First-principles data

We ran HSE06+D3(BJ) on an S vacancy with added 2 H near the interface of amorphous HfO2 on monolayer MoS2 (1.5 Å into the monolayer MoS2 from interface 1) (remark: one site in one model) and found that its total spin moment in charge state -2 is 0.00 Bohr magnetons.